{"formula": "GaCo3Fe2", "sg": "P-3m1", "xc": "r²SCAN", "largest atomic moment [μB]": 3.04, "magnetisation [T]": 1.70, "size of the spin polarisation at Fermi level [%]": 68, "lead of parallel spins over the best other order [meV per magnetic atom]": 108}
{"formula": "Ti7GaN8", "sg": "Fm-3m", "xc": "r²SCAN", "net magnetic moment [μB/atom]": 0.0}
{"formula": "Cu13Si2(2 -1 0) surface", "sg": "P-1", "xc": "r²SCAN", "work function [eV]": 4.9}
{"formula": "NiMo9Si6(1 1 2) surface", "sg": "I-42m", "case": "NM calculation", "xc": "r²SCAN", "surface energy [J/m2]": 2.5}